DFT-HSE06 gives WMoRuCu (space group Pmm2) a polycrystalline shear wave velocity of 2.481 km/s and a Debye temperature Θ_D from the average sound velocity of 345.0 K.